Calculated properties

compound, space group, case, method, VBM depth below vacuum [eV]
BiSbSe2Te, "R3m, No. 160", "ultrathin sheet, 3L", DFT-LDA, 5.5
ZnCl2, "R-3m, No. 166", "ultrathin sheet, 4L", HSE06@PBE, 8.9